* AgAlTe2 (I-42d): r²SCAN, from the elastic constants longitudinal sound speed of a polycrystal 3.66 km/s, shear sound speed of a polycrystal 1.82 km/s, Debye temperature from the elastic constants 192 K